First-principles data

formula, system, method, remark, result
"Si(100)-(2×1), with one F on each dimer atom", "etch step (*Ge)2(*GeF)SiF + HF(g) → (*Ge)2SiF2 + *GeHF (HF breaking the Si-Ge dimer bond; Ge in place of three of the site's Si neighbours), 1.18 nm² cell", RPBE//r2SCAN+rVV10, not checked against measurements, binding energy of the reactant on the surface before reaction (negative if bound) -0.04 eV; reaction energy ΔE_r from the isolated reactants to the product -0.85 eV
low-cristobalite SiO2(101) with 4.9 F per nm², "ligand transfer F* + AlCl2(CH3) → Cl* + AlFCl(CH3), which hands Cl to a top Si atom (originally bonded to 3 O and 1 F), 1.63 nm² slab cell", rev-vdW-DF2//r2SCAN+rVV10, not checked against measurements, "binding energy of the reactant on the surface before reaction (negative if bound) -0.52 eV; net reaction energy including product desorption, relative to the separated reactants 0.22 eV; reaction energy from the separated reactants to the adsorbed products, before desorption 0.15 eV; E_des of the gaseous product 0.08 eV"
Si0.5Ge0.5(100) (2×1) reconstruction with one H on each atom of the dimers, "etch step (*Ge)(*GeH)(*Si)SiH + H2O(g) → (*Ge)(*Si)SiH(OH) + *GeH2 (H2O breaking the Si-Ge dimer bond), starting geometry around one Si atom: bonds of 1.49 Å (Si-H), 2.36 Å (Si-Si), 2.40 and 2.45 Å (Si-Ge), in a cell of 1.22 nm²", HSE06-D3(BJ)//r2SCAN+rVV10, not checked against measurements; one random arrangement of the alloy, "binding energy of the reactant on the surface before reaction (negative if bound) -0.16 eV; reaction energy ΔE_r from the isolated reactants to the product -0.62 eV; reaction energy from the separated reactants to the product, at the best site found -0.68 eV"
amorphous InGaZnO4 surface bearing 6.9 OH groups per nm², "reaction O-Sn(iPr)(NMe2)2* + H2O → O-Sn(iPr)(NMe2)(OH)* + HNMe2 (co-reactant's ligand exchange; following O-H* + Sn(iPr)(NMe2)3 → O-Sn(iPr)(NMe2)2* + HNMe2; the grafted Sn is bonded to two O of the surface), in-plane supercell area 1.16 nm²", HSE06-D3(BJ)//r2SCAN+rVV10, not checked against measurements; one patch of a glass that a learned potential made, "pre-reaction adsorption energy, negative when bound -0.86 eV; overall reaction energy, from separated reactants to separated products -0.21 eV; reaction energy at the most stable site found, from separated reactants to separated products -0.35 eV; reaction energy from separated reactants to adsorbed products, before desorption -0.50 eV; product desorption energy 0.30 eV"
clean GaAs(001)-c(4×4)β, "reaction Ga(CH3)3(g) → Ga(CH3)2* + CH3* (dissociative adsorption) at the two atoms of one dimer (bare As and bare As), the dimer is the middle one of its block, 1.28 nm² cell", HSE06-D3(BJ)//r2SCAN+rVV10, not checked against measurements, "pre-reaction adsorption energy, negative when bound -0.74 eV; overall reaction energy, from the separated reactants to the product -1.38 eV"
otherwise hydrogen-covered 4H-SiC(11-20), "reaction SiH2Cl2(g) → SiHCl2* + H* (dissociative adsorption; SiHCl2 goes to the C atom and H to the Si atom) at two bonded surface atoms (bare Si and bare C), in-plane supercell area 1.07 nm²", ωB97M-V//r2SCAN+rVV10, not checked against measurements, "pre-reaction adsorption energy, negative when bound -0.54 eV; overall reaction energy, from the separated reactants to the product -2.64 eV"
2×1-reconstructed clean Ge(001), "reaction SbH3(g) → SbH2* + H* (dissociative adsorption) at neighbouring atoms of two dimers in one row (bare Ge and bare Ge), in-plane supercell area 2.56 nm²", r2SCAN+rVV10, not checked against measurements, "pre-reaction adsorption energy, negative when bound -0.83 eV; overall reaction energy, from the separated reactants to the product -1.75 eV"
"monolayer MoS2, with one top S in 16 missing", "etch step HBr(g) → Br (on 1 Mo) + H (on 2 Mo) (HBr splitting its H-Br bond, starting over Mo and S), 1.40 nm² slab cell", RPBE//r2SCAN+rVV10, not checked against measurements, binding energy of the reactant on the surface before reaction (negative if bound) 0.13 eV; reaction energy ΔE_r from the isolated reactants to the product 0.65 eV
"hydroxylated m-HfO2(-111) (2.3 terminal OH nm⁻², 2.3 bridging OH nm⁻²)", "reaction OH* + CF3COOH → O2CCF3* + H2O (surface group's replacement), in-plane supercell area 1.31 nm²", ωB97M-V//r2SCAN+rVV10, not checked against measurements; a more strongly bound state lies off this path, "pre-reaction adsorption energy, negative when bound -0.96 eV"
β-Si3N4(0001) terminated with 6.0 NH2 and 6.0 NH groups per nm², "reaction N-SiH2I* + NH3 → N-SiH2(NH2)* + HI (co-reactant's ligand exchange; following N-H* + SiH2I2 → N-SiH2I* + HI; the grafted Si is bonded to one NH of the surface), in-plane supercell area 1.50 nm²", HSE06-D3(BJ)//r2SCAN+rVV10, not checked against measurements, "pre-reaction adsorption energy, negative when bound -0.34 eV; overall reaction energy, from separated reactants to separated products 0.61 eV; reaction energy from separated reactants to adsorbed products, before desorption -0.60 eV; product desorption energy 1.21 eV"
"α-phase Al2O3(0001) surface after hydroxylation, with an areal density of bridging OH of 15.3 nm⁻²", "reaction O-H* + Mo(NtBu)2(NMe2)2 → O-Mo(NtBu)2(NMe2)* + HNMe2 (first ligand exchange), in-plane supercell area 1.37 nm²", ωB97M-V//r2SCAN+rVV10, not checked against measurements, "pre-reaction adsorption energy, negative when bound -1.11 eV"
clean GaN(10-10), "reaction B(C2H5)3(g) → B(C2H5)2* + C2H5* (dissociative adsorption; B(C2H5)2 goes to the N atom and C2H5 to the Ga atom) at two bonded surface atoms (bare Ga and bare N), 1.32 nm² cell", ωB97M-V//r2SCAN+rVV10, not checked against measurements, "pre-reaction adsorption energy, negative when bound -1.68 eV; overall reaction energy, from the separated reactants to the product -2.93 eV"
SnF4(001), "ligand transfer F* + BCl3 → Cl* + BFCl2, which hands Cl to a top Sn atom (originally bonded to 6 F), 1.65 nm² cell", HSE06-D3(BJ)//r2SCAN+rVV10, not checked against measurements, "binding energy of the reactant on the surface before reaction (negative if bound) -0.27 eV; net reaction energy including product desorption, relative to the separated reactants -0.97 eV; reaction energy from the separated reactants to the adsorbed products, before desorption -1.24 eV; E_des of the gaseous product 0.27 eV"